α-cristobalite SiO<sub>2</sub>(101) surface with 4.9 single silanol groups per nm², band of the antisymmetric N-C stretch of CH3 bonded to N (the higher in wavenumber of 2 such; 2 modes per cell) at the reacting site after the step O-H* + HfCp(NMe2)3 → O-Hf(NMe2)3* + CpH, cell area 1.6 nm²
functional: r2SCAN+rVV10
remark: such values missed their lab check in r2SCAN+rVV10; the product may have lower forms
harmonic wavenumber (intensity-weighted mean): 1171 cm-1